When gaseous Fe(CO)3(PF3) (name: tricarbonyl(trifluorophosphine)iron) is calculated with ωB97M-V//ωB97X-D3(BJ) (remark: a ground state's spin is unsure), the RMS radius of the orbital vacated by vertical ionization is 1.5 Å.